First-principles data

rVV10 predicts that SnWS<sub>2</sub>Se<sub>2</sub> in Cm, no. 8 has a minimum optical phonon frequency ω<sub>min</sub> at the Γ point (imaginary modes negative) of 44.52 cm^-1.

r2SCAN gives Cr substituting for Al in A15 AlV<sub>3</sub> (site fraction 1/8) a unit-cell edge length a of 4.776 Å, an average distance from the dopant site to its 12 nearest neighbors of 2.629 Å and a ΔV<sub>atom</sub>/V<sub>atom</sub> of -0.635 %.

r2SCAN predicts that AlMg<sub>3</sub> in Fmmm, no. 69 has a unit-cell edge length a of 6.179 Å, a unit-cell parameter b of 6.181 Å, a c lattice constant of 8.619 Å, a calculated density of 2.016 g/cc, a mean NN distance of 3.069 Å and an average distance from Mg to its 12 nearest neighbors of 3.076 Å.

r2SCAN+D3(BJ) gives a neutral Ti-on-La antisite defect (site 2 of 3) in Ti<sub>4</sub>La<sub>3</sub>O<sub>12</sub> in Amm2, no. 38 (periodic cell with 38 atoms) a density of states within about 0.4 eV of the Fermi energy of 0.341 states/eV per atom.

PBEsol predicts that Ni<sub>2</sub>PdCo<sub>3</sub>(11-20) in P-6m2, no. 187 (film thickness 6.3 Å) has a calculated E<sub>g</sub> of 0.00 eV.

PBEsol predicts that ScRbGeBr<sub>6</sub> in P312, no. 149 has an E<sub>form</sub> of -1.52 eV per atom.

PBEsol predicts that a neutral As-on-Ga antisite defect (site 1 of 5) in AlGa<sub>5</sub>As<sub>2</sub>Sb<sub>4</sub> in Pmm2, no. 25 (24-atom cell, μ<sub>i</sub> = μ<sub>i</sub>(pure element)) has a defect formation enthalpy ΔH<sub>f</sub> of 1.49 eV.

r2SCAN+D3(BJ) predicts that Al<sub>6</sub>Ba<sub>5</sub> in P-6m2, no. 187 has a density of states within about 0.4 eV of the Fermi energy of 0.635 states/eV per atom.

r2SCAN gives Au<sub>2</sub>NiSb<sub>6</sub>(11-20) in P-31m, no. 162 (film thickness 10.2 Å) a surface energy of 0.58 J/m².

r2SCAN predicts that a neutral vacant Hf site in Co<sub>2</sub>HfSc in P4/mmm, no. 123 (periodic cell with 32 atoms) has a density of states within about 0.4 eV of the Fermi energy of 0.478 states/eV per atom, a spin polarization near the Fermi level of 11.06 %, a net spin magnetization integrated over the cell of 6.643 μB and a highest spin magnetic moment among all atomic sites of 1.144 μB.

r2SCAN predicts that a neutral Ba vacancy in BaPd2Ag4 in I4/mmm (28-atom cell, from the pure elements) has a defect formation enthalpy ΔH<sub>f</sub> of 2.39 eV.

HSE06 gives the (11-20) surface of Ni2AgIn2 in P3m1 (6.4 Å film) a calculated E<sub>g</sub> of 0.00 eV.